DFT results

Crystal; Symmetry; Case; Theory; Result; observed
RbAg2TaTe4; Pna21; -; r2SCAN; net magnetic moment μ 0.00 μ_B/atom; -
magnesium chromite; Fd-3m; temperature: 300; Boltzmann equation in PET-OMat, on a structure that the potential relaxed and DFT didn't; "mean ratio of phonon linewidth to phonon frequency at 300 K from the Boltzmann equation with MLIP force constants 0.43 %; wave-like tunneling fraction of κ_L at 300 K from the Boltzmann transport equation with a machine learning potential 1.32 %; Γ_4ph/Γ_total of heat-carrying modes (300 K, BTE, ML potential) 2.2 %; Λ at κ_cum/κ_L = 0.5 (MLP-based phonon BTE, 300 K) 174.1 nm"; -
SiO2; C2/m; -; r2SCAN; enthalpy of formation -2.71 eV per atom; SiO2 (alpha quartz, P3121): formation enthalpy -910.94 kJ/mol
PaRhGe; Pnma; -; r2SCAN; "spin polarization of the current (negative for minority spin) 0.00 %; minimum plasma frequency over all directions 0.56 eV; maximum directional plasma frequency ω_p,max 0.78 eV; ρλ product 216.6 10⁻¹⁶ Ω m²; best-axis resistivity scaling figure of merit ρ_0 × λ 167.3 10⁻¹⁶ Ω m²; highest ρλ among the transport axes 284.5 10⁻¹⁶ Ω m²"; -
HgIn4As5; I-4; -; r2SCAN; net magnetic moment μ 0.00 μ_B/atom; -
Po2Te3; P3121; (10-10) surface; r2SCAN+rVV10; γ_surf 0.27 J/m2; -
RbPd2P2; C2/c; -; r2SCAN; "volumetric mass density 5.06 g/cm3; energy relative to the most stable decomposition products -16 meV/atom; cohesive energy E_c 3.73 eV per atom; D(E_F) 0.28 per eV per atom"; -
Mn2PdRhTe2; P-4m2; -; r2SCAN; average volume per atom 20.1 Å³/atom; -
CaRe2O8; P213; -; G₀W₀@r2SCAN (with r2SCAN's spin-orbit coupling added); "calculated lowest direct G₀W₀ quasiparticle gap including SOC 7.77 eV; calculated G0W0+SOC direct–fundamental gap difference 0.02 eV"; -
rock-salt hafnium mononitride; Fm-3m; -; r2SCAN; "spin polarization of the current (negative for minority spin) 0.00 %; minimum plasma frequency over all directions 9.34 eV; maximum directional plasma frequency ω_p,max 9.34 eV; ρλ product 6.6 10⁻¹⁶ Ω m²; best-axis resistivity scaling figure of merit ρ_0 × λ 6.6 10⁻¹⁶ Ω m²; highest ρλ among the transport axes 6.6 10⁻¹⁶ Ω m²"; -
MnFe3O4; P-1; -; r2SCAN+U; calculated band-gap energy 1.45 eV; -
SrHoNiH5; P21/m; -; r2SCAN; volumetric mass density 5.99 g/cm3; -
PtSnS; Pca21; -; MPB, on r2SCAN+rVV10 with the gap of HSE06; minimum center-to-center spacing of two waveguides at a wavelength of 1550 nm 793 nm; -
(1 0 0) CuPS surface; Pnma; -; r2SCAN; γ_surf 0.47 J/m2; -
(0 0 1) SnGeSi2 surface; I-42d; -; r2SCAN; γ_surf 1.10 J/m2; -
Ta6Si2O9N2; P-3m1; -; PBEsol; net magnetic moment μ 0.00 μ_B/atom; -
Zn2GaO2N; P63mc; temperature: 300; r2SCAN; lattice thermal conductivity along the c axis at 300 K (BTE, r2SCAN) 35.90 W/m·K; -
Zn2AsN3; Cmc21; temperature: 300; r2SCAN; "lattice thermal conductivity along the c axis at 300 K (BTE, r2SCAN) 40.33 W/m·K; κ_L(isotopically pure)/κ_L(natural) − 1 (r2SCAN, 300 K) 4.1 %"; -
SrBi3; C2/m; -; r2SCAN; enthalpy of formation -0.49 eV per atom; -
Sn4O7; P2/m; -; r2SCAN; enthalpy of formation -1.76 eV per atom; -
La3MgS4; R-3m; -; r2SCAN; "volumetric mass density 5.00 g/cm3; energy relative to the most stable decomposition products 81 meV/atom; cohesive energy E_c 5.32 eV per atom; D(E_F) 0.46 per eV per atom"; -
AgZn3; Pmmn; -; r2SCAN, from the Fermi surface; mean intraband plasma frequency 8.20 eV; -
LaNiGa2; Cmcm; -; r2SCAN; enthalpy of formation -0.66 eV per atom; -
(1 1 0) YAg2Zn2V3O12 surface; I41/acd; -; r2SCAN; γ_surf 0.79 J/m2; -